Simulation summary

When FeMgSi₂O₆ (C2/c) is calculated with r2SCAN+U shifted to the HSE06 gap, the energy at which direct absorption first reaches 1 per micrometre is 3.85 eV, the theoretical energy difference ΔE (absorption onset minus band gap) is 0.38 eV, the energy at which direct absorption first reaches 10 per micrometre is 6.56 eV, the 589 nm absorption coefficient due to k-conserving transitions is 0.00 per μm and the limiting efficiency of a 0.5-micrometre-thick solar cell based on the direct absorption spectrum is 0.1 %.
When Pb₂Cu₁₀O₁₆Se₄Cl₇ (Cm) is calculated with r2SCAN+rVV10 shifted to the HSE06 gap, the energy at which direct absorption first reaches 1 per micrometre is 2.79 eV, the theoretical energy difference ΔE (absorption onset minus band gap) is 0.21 eV, the energy at which direct absorption first reaches 10 per micrometre is 3.30 eV, the 589 nm absorption coefficient due to k-conserving transitions is 0.00 per μm and the limiting efficiency of a 0.5-micrometre-thick solar cell based on the direct absorption spectrum is 6.5 %.